GGA-PBEsol predicts that hexagonal MnAl6Ge2 (P-62m) (using the MnAl6Si2 cell parameters) has a density of states within about 0.2 eV of the Fermi level of 0.351 states/eV per atom, a shear modulus (Hill average) of 58.62 GPa, a Young's modulus (Hill average) of 149.8 GPa, an elastic constant C11 of 201.0 GPa, an elastic constant C12 of 76.39 GPa and an elastic constant C13 of 78.86 GPa. LDA predicts that tetragonal W5V2 (I4/mmm) has a density of states within about 0.2 eV of the Fermi level of 0.510 states/eV per atom. GGA-PBEsol gives tetragonal Hf2Ag5 (I4/mmm) a density of states within about 0.2 eV of the Fermi level of 0.356 states/eV per atom. LDA gives monoclinic TaTi2S2Se4 (Cm) (-0.5% (001) biaxial strain) a density of states within about 0.2 eV of the Fermi level of 0.455 states/eV per atom. HLE17 predicts that tetragonal MoRh2Al3 (P4/mmm) has a density of states within about 0.2 eV of the Fermi level of 0.490 states/eV per atom, a spin polarisation near the Fermi level of 28.47 % and a largest spin moment on one atom of 1.151 μB. r²SCAN gives cubic PbTe (Pm-3m) a density of states within about 0.2 eV of the Fermi level of 0.549 states/eV per atom and a mean Fermi velocity of 5.696 10⁵ m/s. r²SCAN predicts that orthorhombic ZrRhPdCo (Pmmm) has a density of states within about 0.2 eV of the Fermi level of 0.415 states/eV per atom, a mean Fermi velocity of 4.775 10⁵ m/s, a spin polarisation near the Fermi level of -70.88 %, a shear modulus (Hill average) of 84.42 GPa, a Young's modulus (Hill average) of 219.4 GPa and a largest spin moment on one atom of 1.783 μB. OFR2 predicts that B19 WIr (Pmma) (+2.4% uniaxial strain along [001]) has a density of states within about 0.2 eV of the Fermi level of 0.681 states/eV per atom. r²SCAN predicts that hexagonal Ca3PdGa3Ge2 (P-62m) (ε_biax = +3% in the (0001) plane, all other strains zero) has a density of states within about 0.2 eV of the Fermi level of 0.307 states/eV per atom, an energy relative to the unstrained cell of 15.19 meV/atom and a mean in-plane stress, positive in tension of 3.869 GPa. optB88-vdW gives monoclinic PtTe2 (P2_1/c) a density of states within about 0.2 eV of the Fermi level of 0.473 states/eV per atom. WC predicts that Sr2RuS4 (I4/mmm) (at 2 GPa) has a density of states within about 0.2 eV of the Fermi level of 0.688 states/eV per atom. GGA-PBEsol gives tetragonal Ta3Ni4 (I4/mmm) (+2% uniaxial deformation along [100]) a density of states within about 0.2 eV of the Fermi level of 0.524 states/eV per atom, an energy relative to the unstrained cell of 2.562 meV/atom and a uniaxial stress, positive in tension of 2.875 GPa.